DFT results

Q: What does RPBE at r2SCAN's lattice give for C on O's site next to Ga on Hf's site in HfZrO4 (space group Pc) (polar orthorhombic phase, Hf and Zr in alternate (001) planes, charge +3, at a 3-fold site of O, C1 symmetry) (remark: the structure may be metastable in r2SCAN)?
A: The ⟨d(C–O)⟩ over 3 O neighbors of the defect C is 1.430 angstrom.